Computed values

[r²SCAN] Co5Se8 (F-43m): cell length a = 9.810 angstrom, mass density = 6.519 g/cc, ⟨dNN⟩ = 2.293 angstrom, smallest interatomic separation = 2.247 angstrom